[transition-state theory on r2SCAN+rVV10] amorphous SiO2 surface with a coverage of 4.1 OH/nm², etch step (*O)3SiF + Cl2(g) → (*O)2SiClF + *OCl (Cl2 breaking the Si-O back bond), at the Si that starts bonded to F at 1.58, O at 1.60, O at 1.61 and O at 1.63 Å, whose 1.63 Å bond breaks, 1.45 nm² cell (remark: this method missed its lab check on barriers; a lower path may exist; one patch of a glass that a learned potential made; one site of one small amorphous model; the reference surface relaxed to a lower form; the surface is metastable, as it has a lower form): decadic logarithm of the barrier-crossing frequency per vacant site in s⁻¹ from the gas at 1 Torr and 25 °C = -45.3, decadic logarithm of the barrier-crossing frequency per vacant site in s⁻¹ from the gas at 1 Torr and 250 °C = -24.8, decadic logarithm of the barrier-crossing frequency per vacant site in s⁻¹ from the gas at 1 Torr and 600 °C = -13.7, log10 of the rate constant in s⁻¹ for passage from the adsorbed state through the TS at 25 °C = -42.3, log10 of the rate constant in s⁻¹ for passage from the adsorbed state through the TS at 250 °C = -18.9, log10 of the rate constant in s⁻¹ for passage from the adsorbed state through the TS at 600 °C = -6.5
[transition-state theory on HSE06-D3(BJ)//r2SCAN+rVV10 with a ωB97M-V cluster correction] Si(110) with a monolayer of H (one on each outermost Si atom), etch step (*Si)SiF3 + H2O(g) → *SiH + SiF3(OH)(g) (H2O breaking the last Si-Si back bond; once the site has reacted with 2 HF), 1.25 nm² cell (remark: r2SCAN+rVV10 missed its lab check on barriers): decadic logarithm of the barrier-crossing frequency per vacant site in s⁻¹ from the gas at 1 Torr and 25 °C = -15.3, decadic logarithm of the barrier-crossing frequency per vacant site in s⁻¹ from the gas at 1 Torr and 250 °C = -8.0, decadic logarithm of the barrier-crossing frequency per vacant site in s⁻¹ from the gas at 1 Torr and 600 °C = -4.0, log10 of the rate constant in s⁻¹ for passage from the adsorbed state through the TS at 25 °C = -9.3